First-principles data

[rev-vdW-DF2//r²SCAN+rVV10] amorphous SiO2 with 4.1 OH per 100 Å² of surface, reaction O-H* + Ru(tmm)(CO)3 → O-Ru(CO)3(tmm·H)* (Ru(tmm)(CO)3 = tricarbonyl(trimethylenemethane)ruthenium) at a full inhibitor layer of benzoic acid (bound by PhCOOH + OH* → C7H5O2* + H2O; 3.4 per nm²), less one molecule per cell,, 1.45 nm² supercell (remark: not checked against measurements; one patch of a glass that a learned potential made; the slab has a lower form): transition-state energy (relative to the separated reactants) = 1.35 eV, activation barrier (from the adsorbed state) = 2.11 eV, shift of the transition-state energy by the inhibitor (inhibited less uninhibited surface, each at its best site) = 1.11 eV, reaction energy (from the separated reactants to the adsorbed products) = 0.79 eV
[transition-state theory on optB88-vdW//r²SCAN+rVV10] clean (100) surface of TiN, reaction [C6H5N]H* + Mn(iPr-amd)2 → [C6H5N]Mn(iPr-amd)* + HiPr-amd (Mn(iPr-amd)2 = bis(N,N'-diisopropylacetamidinato)manganese) at a full inhibitor layer of aniline (bound by aniline → C6H6N* + ½ H2; 4.5 per nm²), 1.78 nm² slab cell, gas phase at 10 Pa (remark: not checked against measurements; a structure isn't fully relaxed; from a constrained structure, not a true saddle; with estimated vibrations): Arrhenius activation energy of the reaction from the adsorbed state (250 °C) = 5.28 eV, log10 of the rate constant of the reaction from the adsorbed state in s⁻¹ (250 °C) = -38.8, log10 of the reaction probability per collision (250 °C) = -51.0
[optB88-vdW//r²SCAN+rVV10] AlN(0001), with NH2 on three in four of the top Al atoms and NH3 on the rest, carrying the product of N-H* + Ru(dmpd)2 → N-Ru(dmpd)* + Hdmpd, H2 adsorbed, 1.00 nm² supercell (remark: not checked against measurements; the polar slab has an unscreened field; the precursor's own reaction is doubtful; the reference surface relaxed to a lower form): molecular adsorption energy (negative if bound) = -0.11 eV
[optB88-vdW//r²SCAN+rVV10] clean (110) facet of W, reaction Si(OH)(OtBu)3 → Si(OH)(OtBu)2* + OtBu* (Si(OH)(OtBu)3 = tris(tert-butoxy)(hydroxy)silane) at a full inhibitor layer of aniline (bound by aniline → C6H6N* + ½ H2; 2.7 per nm²), less one molecule per cell,, 1.48 nm² supercell (remark: not checked against measurements): reaction energy (from the separated reactants to the adsorbed products) = 0.27 eV
[r²SCAN+rVV10] amorphous MoO3 with 4.1 OH per nm² (a model of molybdenum's native oxide), carrying the product of O-H* + Mo(NtBu)2(NMe2)2 → O-Mo(NtBu)2(NMe2)* + HNMe2, H2 adsorbed, 1.46 nm² supercell (remark: one patch of a glass that a learned potential made): change in the cell's dipole moment on adsorption (positive if its positive end points outward) = 0.01 e Å, zero-point correction to the adsorption energy = 0.06 eV, harmonic entropy of adsorption (250 °C, 1 bar) = -77 J/(mol K)
[r²SCAN+rVV10] hydroxylated m-ZrO2(-111) with 4.5 bridging OH/nm², reaction O-[C5H13O2Si]* + MoCl5 → O-MoCl4* + [C5H13O2Si]Cl* at a full inhibitor layer of trimethoxy(propyl)silane (bound by Si(nPr)(OMe)3 + H* → SiC5H13O2* + CH4O; 2.3 per nm²), less one molecule per cell,, 1.33 nm² supercell (remark: not checked against measurements; an unconfirmed saddle; other bonds change too): transition-state energy (relative to the separated reactants) = -0.78 eV, activation barrier (from the adsorbed state) = 0.83 eV
[r²SCAN+rVV10] a-Si2N2O surface with 1.7 NH2 nm⁻², 3.4 OH nm⁻² and 3.4 NH nm⁻², reaction N-H* + Hf(OtBu)4 → N-Hf(OtBu)3* + tBuOH (Hf(OtBu)4 = tetrakis(tert-butoxo)hafnium), 1.18 nm² supercell (remark: crowded by its periodic images; one patch of a glass that a learned potential made; the slab has a lower form): Bader charge of the reacting N atom at the transition state = -1.77 e, Bader charge of the reacting H atom at the transition state = 0.57 e, Bader charge of the reacting Hf atom at the transition state = 2.66 e, Bader charge of the reacting O atom at the transition state = -1.23 e
[r²SCAN+rVV10] clean (110) facet of Mo, MoF6 adsorbed on a full inhibitor layer of trimethoxy(propyl)silane (bound by Si(nPr)(OMe)3 → SiC5H13O2* + CH2O* + ½ H2; 2.0 per nm²), less one molecule per cell,, 1.54 nm² supercell (remark: the reference layer relaxed to a lower form): shortest distance from the molecule's F to the surface's Mo = 2.14 Å, shortest distance from the molecule's Mo to the surface's Mo = 2.41 Å, height of the precursor's Mo above the undisturbed layer's top heavy atom = -3.3 Å, net Bader charge of the adsorbed molecule = -2.31 e
[transition-state theory on optB88-vdW//r²SCAN+rVV10] clean (111) facet of Cu, reaction [C4H7O2]* + HfCl4 → Cl* + [C4H7O2]HfCl3* at a full inhibitor layer of butanoic acid (bound by nPrCOOH → C4H7O2* + ½ H2; 6.1 per nm²), 1.48 nm² slab cell, gas phase at 10 Pa (remark: not checked against measurements; from a constrained structure, not a true saddle; the product can fall back, so it assumes a further step that takes 1 s; the top may be a constrained point on the way into the layer; with estimated vibrations): log10 of the net rate per site in s⁻¹, ignoring competing reactions (150 °C) = -16.6, log10 of the net rate per site in s⁻¹, ignoring competing reactions (250 °C) = -15.5, log10 of the net rate per site in s⁻¹, ignoring competing reactions (350 °C) = -15.1
[transition-state theory on HSE06-D3(BJ)//r²SCAN+rVV10] amorphous HfO2 with 6.7 OH per 100 Å² of surface, reaction O-[C6H12BO2]* + HfCl4 → O-HfCl3* + [C6H12BO2]Cl at a full inhibitor layer of pinacolborane (bound by HBpin + H* → BC6H12O2* + H2; 3.3 per nm²), less one molecule per cell,, 1.19 nm² slab cell, gas phase at 10 Pa (remark: not checked against measurements; one patch of a glass that a learned potential made; with estimated vibrations): log10 of the rate constant of the reaction from the adsorbed state in s⁻¹ (250 °C) = 1.3
[transition-state theory on rev-vdW-DF2//r²SCAN+rVV10] Co(0001) surface with a full monolayer of hydrogen adsorbed at fcc sites, MoF6 adsorbed, 0.84 nm² supercell (remark: not checked against measurements; another reaction may be faster; crowded by its periodic images; the adsorbed molecule is an ion): Arrhenius activation energy of molecular desorption (250 °C) = 0.39 eV, log10 of the rate constant of molecular desorption in s⁻¹ (150 °C) = 9.6, log10 of the rate constant of molecular desorption in s⁻¹ (250 °C) = 10.5, log10 of the rate constant of molecular desorption in s⁻¹ (350 °C) = 11.1, log10 of the rate constant of molecular desorption in s⁻¹ (450 °C) = 11.5
[optB88-vdW//r²SCAN+rVV10] bare CoSi2(111), ending in a Si-Co-Si trilayer, reaction Mo(CO)6 → Mo(CO)5* + CO*, 1.10 nm² cell (remark: r2SCAN+rVV10 missed its lab check on barriers; a higher saddle may lie on the way; other bonds change too): transition-state energy (relative to the separated reactants) = -0.07 eV
[optB88-vdW//r²SCAN+rVV10] clean (10-10) facet of Ru, reaction MoOCl4 → MoCl4* + O*, 0.92 nm² supercell (remark: r2SCAN+rVV10 missed its lab check on barriers; a bond of the adsorbed molecule is much longer than in the gas; a higher saddle may lie on the way; its electronic state is in doubt; r2SCAN+rVV10's magnetism here may be an artefact): activation barrier (from the adsorbed state) = 0.57 eV
[rev-vdW-DF2//r²SCAN+rVV10] hydroxylated (0001) face of hexagonal La2O3 at an areal OH density of 10.0 nm⁻², reaction [C4H9S]* + MoCl5 → Cl* + [C4H9S]MoCl4 at a full inhibitor layer of butanethiol (bound by BuSH + OH* → C4H9S* + H2O; 5.8 per nm²), less one molecule per cell,, 1.20 nm² supercell (remark: not checked against measurements; in the adsorbed product the ligand only bridges to the surface; other bonds change too; the slab has a lower form; the surface has many forms, and lower ones may exist): reaction energy (from the separated reactants to the adsorbed products) = -1.18 eV
[transition-state theory on HSE06-D3(BJ)//r²SCAN+rVV10] amorphous Ta2O5 with 4.7 OH per nm² after the reaction O-H* + Ru(EtCp)(dmpd) → O-Ru(EtCp)* + Hdmpd, reaction Ru(EtCp)* + H2 → RuH(EtCp)* + H* (with that H on an atom that held the fragment), 1.27 nm² slab cell, gas phase at 10 Pa (remark: not checked against measurements; a bond of the adsorbed molecule is much longer than in the gas; one patch of a glass that a learned potential made; the precursor's own reaction is doubtful; the slab has a lower form): Arrhenius activation energy of the reaction from the adsorbed state (250 °C) = 1.17 eV, log10 of the rate constant of the reaction from the adsorbed state in s⁻¹ (250 °C) = 1.7, log10 of the forward rate per site in s⁻¹, ignoring the reverse reaction (250 °C) = -4.4
[ωB97M-V//r²SCAN+rVV10] (2×1)-reconstructed Si(100) with each dimer capped by one NH2 and one H (NH2 groups all on the same side of the row), reaction [C4H9S]* + HfCl4 → Cl* + [C4H9S]HfCl3 at a full inhibitor layer of butanethiol (bound by BuSH + NH2* → C4H9S* + NH3; 3.4 per nm²), less one molecule per cell,, 1.18 nm² supercell (remark: not checked against measurements; an unconfirmed saddle): transition-state energy (relative to the separated reactants) = -0.19 eV, activation barrier (from the adsorbed state) = 1.45 eV
[rev-vdW-DF2//r²SCAN+rVV10] model Ru native oxide: disordered RuO2 overlayer on Ru(0001), 3.8 OH per nm², MoO2Br2 adsorbed, 1.57 nm² supercell (remark: not checked against measurements; includes a change of the surface's moments; its electronic state is in doubt; one patch of a glass that a learned potential made; the adsorbed molecule has a nearly broken bond): molecular adsorption energy (negative if bound) = -1.68 eV
[transition-state theory on rev-vdW-DF2//r²SCAN+rVV10] amorphous WO3 with an OH density of 4.1 nm⁻², as a model of native W oxide, MoCl5 adsorbed on a full inhibitor layer of ethanol (bound by EtOH + OH* → C2H5O* + H2O; 3.4 per nm²), 1.46 nm² supercell (remark: not checked against measurements; one patch of a glass that a learned potential made; with estimated vibrations): Arrhenius activation energy of molecular desorption (400 °C) = 0.76 eV, log10 of the rate constant of molecular desorption in s⁻¹ (250 °C) = 9.9, log10 of the rate constant of molecular desorption in s⁻¹ (400 °C) = 11.6, log10 of the rate constant of molecular desorption in s⁻¹ (550 °C) = 12.6
[transition-state theory on r²SCAN+rVV10] clean (111) facet of Ir, MoO2Cl2 adsorbed on a full inhibitor layer of aniline (bound by aniline → aniline*; 1.3 per nm²), less one molecule per cell,, 1.59 nm² supercell (remark: not checked against measurements; a better pose may have been missed; with estimated vibrations): Arrhenius activation energy of molecular desorption (400 °C) = 2.58 eV, log10 of the prefactor of molecular desorption in s⁻¹ (400 °C) = 17.9, log10 of the rate constant of molecular desorption in s⁻¹ (250 °C) = -7.0, log10 of the rate constant of molecular desorption in s⁻¹ (400 °C) = -1.4, log10 of the rate constant of molecular desorption in s⁻¹ (550 °C) = 2.1
[r²SCAN+rVV10] clean (110) surface of NiAl, MoCl5 adsorbed on a full inhibitor layer of butanethiol (bound by BuSH → C4H9S* + ½ H2; 6.5 per nm²), less one molecule per cell,, 0.92 nm² supercell (remark: the adsorbed precursor is ionized, so this holds only at about one per cell; the reference layer relaxed to a lower form): shortest distance from the molecule's Cl to an inhibitor's H = 2.67 Å, height of the precursor's Mo above the undisturbed layer's top heavy atom = 1.8 Å, net Bader charge of the adsorbed molecule = -0.64 e
[rev-vdW-DF2//r²SCAN+rVV10] bare TiSi2 (C54) (001), H2 adsorbed on a full inhibitor layer of butylphosphonic acid (bound by BuPO3H2 → PC4H10O3* + H*; 3.8 per nm²), 1.57 nm² supercell (remark: r2SCAN+rVV10 missed its lab check on layers' densities and losses; the slab has a lower form): molecular adsorption energy (negative if bound) = -0.02 eV
[transition-state theory on rev-vdW-DF2//r²SCAN+rVV10 (no better than guessing on published processes)] adsorbate-free Cu(111) against model SiOCH (methylated a-SiO2, 2.8 Si-bound CH3 and 1.4 OH per square nanometre), initial uptake of (cyclopentadienyl)trimethoxohafnium with no inhibitor, precursor gas at 10 Pa (remark: this method missed its lab check on sticking probabilities; first steps on ideal surfaces, not a film's selectivity; one patch of a glass that a learned potential made; the slab may have a lower form; this approach missed its lab check on selectivity): log10 of the uptake rate on Cu(111) over that on SiOCH (150 °C) = -6.8, log10 of the uptake rate on Cu(111) over that on SiOCH (250 °C) = -5.5
[rev-vdW-DF2//r²SCAN+rVV10] Co native oxide surface model: wurtzite CoO(0001), 5.7 OH/nm², all bridging, reaction C2H5O* + H2O → EtOH + OH* at a full inhibitor layer of ethanol (bound by EtOH + OH* → C2H5O* + H2O; 5.7 per nm²), 1.40 nm² supercell (remark: r2SCAN+rVV10 missed its lab check on layers' densities and losses; includes a rearrangement of the surface; the reference surface relaxed to a lower form; this method nearly closes the oxide's gap): activation barrier (from the adsorbed state) = 0.61 eV
[transition-state theory on r²SCAN+rVV10] NiSi(010) without adsorbates, in the Pnma convention that takes b as the shortest axis, reaction [C4H9S]* + MoO2Cl2 → Cl* + [C4H9S]MoO2Cl at a full inhibitor layer of butanethiol (bound by BuSH → C4H9S* + H*; 4.4 per nm²), less one molecule per cell,, 1.13 nm² slab cell, gas phase at 10 Pa (remark: not checked against measurements; the reference layer relaxed to a lower form; the slab has a lower form; with estimated vibrations): log10 of the reaction probability per collision (400 °C) = -0.8
[transition-state theory on r²SCAN+rVV10 (no better than guessing on published processes)] bare Mo(110) relative to amorphous HfO2 carrying F at 6.7 nm⁻², initial uptake of MoOCl4 with no inhibitor, precursor gas at 10 Pa (remark: this method missed its lab check on sticking probabilities; first steps on ideal surfaces, not a film's selectivity; one patch of a glass that a learned potential made; the slab has a lower form; this approach missed its lab check on selectivity; uptake on Mo(110) may be too high; uptake on fluorinated HfO2 may be too low): log10 of the uptake rate on Mo(110) over that on fluorinated HfO2 (250 °C) = 0.1
[r²SCAN+rVV10] amorphous InGaZnO4 with 6.9 OH per 100 Å² of surface, RuO4 adsorbed, 1.16 nm² supercell (remark: one patch of a glass that a learned potential made; the slab has a lower form): shortest distance from the molecule's Ru to the surface's O = 2.38 Å, shortest distance from the molecule's O to the surface's H = 1.82 Å, net Bader charge of the adsorbed molecule = -0.14 e
[r²SCAN+rVV10] amorphous Si3N4 with 4.3 NH2 and 4.3 NH per nm², carrying the product of N-H* + Ru(acac)3 → N-Ru(acac)2* + Hacac, H2 adsorbed, 2.33 nm² supercell (remark: one patch of a glass that a learned potential made; the slab has a lower form): shortest distance from the molecule's H to the surface's C = 2.79 Å, net Bader charge of the adsorbed molecule = 0.00 e